We ran RPBE on r2SCAN geometries on vacancy-mediated migration of Y in cubic NiSi2 (Fm-3m) (substitutional on the Ni site, paired with a Ni vacancy, chemical potentials limited by the elemental phases or spontaneous vacancy formation, competing compounds neglected) (remark: the same calculation in r2SCAN missed its lab check; diffusion in real samples may be far faster) and found that its activation energy of diffusion with equilibrium vacancies (Ni-rich) is 2.76 eV and its activation energy of diffusion with equilibrium vacancies (Si-rich) is 1.83 eV. When vacancy-mediated migration of Li in cubic ZrC (Fm-3m) (substitutional on the Zr site, paired with a Zr vacancy, chemical potentials limited by the elemental phases or spontaneous vacancy formation, competing compounds neglected) is calculated with optB86b-vdW on r2SCAN geometries (remark: the same calculation in r2SCAN missed its lab check; diffusion in real samples may be far faster), the activation energy of diffusion with equilibrium vacancies (Zr-rich) is 9.58 eV and the activation energy of diffusion with equilibrium vacancies (C-rich) is 8.40 eV. We ran RPBE on r2SCAN geometries on vacancy-mediated migration of Os in cubic RuSi (Pm-3m) (substitutional on the Ru site, paired with a Ru vacancy, chemical potentials limited by the elemental phases or spontaneous vacancy formation, competing compounds neglected) (remark: the same calculation in r2SCAN missed its lab check; sensitive to the numerical settings; diffusion in real samples may be far faster) and found that its activation energy of diffusion with equilibrium vacancies (Ru-rich) is 5.28 eV and its activation energy of diffusion with equilibrium vacancies (Si-rich) is 4.81 eV. We ran r²SCAN on vacancy-mediated migration of Os in hexagonal Zr (P63/mmc) (substitutional on the Zr site, paired with V_Zr) (remark: this method missed its lab check on differences between solutes) and found that its activation energy of diffusion with equilibrium vacancies is 3.12 eV and its activation energy of diffusion at a fixed vacancy concentration is 0.83 eV.